DFT results

Formula; Symmetry; Case; Method; Remark; Result; expt.
brownmillerite barium indium oxide; -; (001) in-plane biaxial strain of +2%, no out-of-plane cell relaxation; r2SCAN+D3(BJ)-ATM; -; "one-third of the trace of the high-frequency dielectric tensor 4.197; n_avg (long-wavelength limit, mean over directions) 2.049"; -
ZnSc2SSe3; P1; -; DFT-PBEsol; -; "one-third of the trace of the high-frequency dielectric tensor 6.449; n_avg (long-wavelength limit, mean over directions) 2.539"; -
Ba2LaNbO6; R-3; (0001) in-plane biaxial strain of +1.6%, no out-of-plane cell relaxation; GAM; -; "one-third of the trace of the high-frequency dielectric tensor 4.810; n_avg (long-wavelength limit, mean over directions) 2.193; birefringence n∥ − n⊥ relative to the optic axis -0.022"; -
CsKTeBr4I2; I-4m2; -; DFT-PBEsol; -; "one-third of the trace of the high-frequency dielectric tensor 4.829; n_avg (long-wavelength limit, mean over directions) 2.197"; -
LaAuOSe; P4/nmm; -; DFT-r2SCAN; doubtful; "one-third of the trace of the high-frequency dielectric tensor 8.388; n_avg (long-wavelength limit, mean over directions) 2.896"; -
CaI2 (calcium diiodide); P-62m; -; DFT-PBEsol; -; "one-third of the trace of the high-frequency dielectric tensor 5.423; n_avg (long-wavelength limit, mean over directions) 2.329; birefringence n∥ − n⊥ relative to the optic axis -0.021"; CaI2 (P-3m1): refractive index = 1.8 (at 410 nm)
Ba3HfTiSnO9; P3m1; -; DFT-r2SCAN; -; "one-third of the trace of the high-frequency dielectric tensor 4.688; n_avg (long-wavelength limit, mean over directions) 2.165; birefringence n∥ − n⊥ relative to the optic axis -0.010"; -
Sc7InO12; Pm; -; DFT-r2SCAN; -; "one-third of the trace of the high-frequency dielectric tensor 5.082; n_avg (long-wavelength limit, mean over directions) 2.254"; -
LaPbSbO6; P312; +2% isotropic strain within the (11-20) plane; SOGGA11; -; "one-third of the trace of the high-frequency dielectric tensor 3.971; n_avg (long-wavelength limit, mean over directions) 1.993"; -
Sr2Mg3O5; Immm; +1.6% uniaxial strain along [001], other dimensions held; r2SCAN+D3(BJ)-ATM; -; "one-third of the trace of the high-frequency dielectric tensor 3.440; n_avg (long-wavelength limit, mean over directions) 1.855"; -
Na2LaBiTe4; P2/m; -; DFT-PBEsol; -; "one-third of the trace of the high-frequency dielectric tensor 9.942; n_avg (long-wavelength limit, mean over directions) 3.153"; -
NaCd2GaSe3S; Cm; -; DFT-PBEsol; doubtful; "one-third of the trace of the high-frequency dielectric tensor 6.317; n_avg (long-wavelength limit, mean over directions) 2.513"; -
MgCdSi2As4; I-4; uniaxially strained by +1.2% along [110]; DFT-PBEsol; doubtful; "one-third of the trace of the high-frequency dielectric tensor 11.87; n_avg (long-wavelength limit, mean over directions) 3.445"; -
MgBeGe2P4; I-4; -1.2% isotropic strain within the (001) plane; DFT-PBEsol; doubtful; "one-third of the trace of the high-frequency dielectric tensor 10.72; n_avg (long-wavelength limit, mean over directions) 3.273"; -
KNaCa2Cl2Br4; Amm2; -; DFT-PBEsol; -; "one-third of the trace of the high-frequency dielectric tensor 3.100; n_avg (long-wavelength limit, mean over directions) 1.761"; -
KAg2PO3S; Cm; -; r2SCAN+D3(BJ); -; "one-third of the trace of the high-frequency dielectric tensor 4.186; n_avg (long-wavelength limit, mean over directions) 2.046"; -
Sr3GaPO3; P63/mmc; -; r2SCAN+D4; doubtful; "one-third of the trace of the high-frequency dielectric tensor 5.065; n_avg (long-wavelength limit, mean over directions) 2.251"; -
Sr2Ca2Bi2S; I4/mmm; -; DFT-PBEsol; doubtful; "one-third of the trace of the high-frequency dielectric tensor 11.54; n_avg (long-wavelength limit, mean over directions) 3.397"; -
CaO2 (calcium dioxide); C2/c; uniaxially strained by +3% along [010]; SOGGA11; -; "one-third of the trace of the high-frequency dielectric tensor 3.224; n_avg (long-wavelength limit, mean over directions) 1.796"; unstrained CaO2 (tetragonal, I4/mmm): refractive index = 1.895 (at 589 nm)
ScAgW2O8; I-4m2; under an applied pressure of 7.5 GPa; DFT-PBEsol; doubtful; "one-third of the trace of the high-frequency dielectric tensor 4.887; n_avg (long-wavelength limit, mean over directions) 2.211"; -
CsLaTe2; R3m; -; DFT-PBEsol; -; "one-third of the trace of the high-frequency dielectric tensor 6.290; n_avg (long-wavelength limit, mean over directions) 2.508; birefringence n∥ − n⊥ relative to the optic axis -0.291"; -
Rb2HfBrI5; I4mm; keeping the Cs2HfBrI5 lattice; DFT-PBEsol; -; "one-third of the trace of the high-frequency dielectric tensor 4.153; n_avg (long-wavelength limit, mean over directions) 2.038; birefringence n∥ − n⊥ relative to the optic axis -0.055"; -
Sr2CaSbBr2Cl; P4/mmm; -; r2SCAN+D4; -; "one-third of the trace of the high-frequency dielectric tensor 4.255; n_avg (long-wavelength limit, mean over directions) 2.063"; -
KNaZn2Sb2; P-3m1; -; DFT-PBEsol; doubtful; "one-third of the trace of the high-frequency dielectric tensor 14.90; n_avg (long-wavelength limit, mean over directions) 3.860"; -
1:2 ordered perovskite barium calcium tantalate; -; -; DFT (LDA); -; "one-third of the trace of the high-frequency dielectric tensor 4.619; n_avg (long-wavelength limit, mean over directions) 2.149; birefringence n∥ − n⊥ relative to the optic axis -0.035"; -
Zn6GeO8; Fm-3m; -; r2SCAN+D3(BJ)-ATM; -; "one-third of the trace of the high-frequency dielectric tensor 4.217; n_avg (long-wavelength limit, mean over directions) 2.054; birefringence n∥ − n⊥ relative to the optic axis 0.000"; -
BeZn3SeTe3; Cm; -; DFT-PBEsol; doubtful; "one-third of the trace of the high-frequency dielectric tensor 8.196; n_avg (long-wavelength limit, mean over directions) 2.863"; -
Pb5SSe2Te2; R3m; -; DFT-r2SCAN; doubtful; "one-third of the trace of the high-frequency dielectric tensor 18.51; n_avg (long-wavelength limit, mean over directions) 4.302"; -
Al5P2As2Sb; Imm2; -; DFT-PBEsol; doubtful; "one-third of the trace of the high-frequency dielectric tensor 9.741; orientation-averaged phonon thermal conductivity at 300 K 23.88 W/mK; average κL at 300 K (isotopically pure) 24.04 W/mK; n_avg (long-wavelength limit, mean over directions) 3.121"; -
BaSnN2; I-42d; -; DFT-PBEsol; -; "one-third of the trace of the high-frequency dielectric tensor 6.984; n_avg (long-wavelength limit, mean over directions) 2.643"; -
Ba4Sn2SeS7; P1; -; DFT-r2SCAN; doubtful: the cells may differ in a second way, such as a distortion that only some of them made, so their differences needn't come from the stated change; one-third of the trace of the high-frequency dielectric tensor 4.609; -
CsKBrI; R3m; -; DFT-PBEsol; -; "one-third of the trace of the high-frequency dielectric tensor 2.817; n_avg (long-wavelength limit, mean over directions) 1.678; birefringence n∥ − n⊥ relative to the optic axis 0.006"; -